First-principles data

r2SCAN+rVV10 predicts that TlNbO₂Br₂ [Amm2, #38] has a volume of 23.1 Å³/atom.